Computed values

Compound, Symmetry, System, Method, Result
alpha-yttrium trialuminide, -, -, r2SCAN, mean energy of a set of vacancies 1.65 eV
orthorhombic intermetallic Y2Au, Pnma, -, r2SCAN, density 7.85 g/cm³; energy above competing phases -46 meV/atom; cohesive energy 4.59 eV/atom; states at Fermi level 0.83 per eV per atom
tetragonal AlCuLiPt4Zn, P4/mmm, -, PBEsol, net moment 0.00 μB/atom
PtTeO3, P21/m, -, vdW-DF-cx, energy of formation -0.70 eV/atom
orthorhombic Y2PtSi6 (yttrium platinum silicide), Cmce, (111) facet, r2SCAN, surface energy 1.43 J/m2
orthorhombic TbCo2P (terbium cobalt phosphide), Pnma, "(101) facet, nonmagnetic calculation", r2SCAN, surface energy 1.53 J/m2
monoclinic BiAlSn6O16 (bismuth aluminum tin oxide), C2/m, -, r2SCAN, shear modulus 94 GPa; Young's modulus 244 GPa
monoclinic SrSnAs2 (strontium tin arsenide), C2/c, -, r²SCANh, theoretical band gap 1.37 eV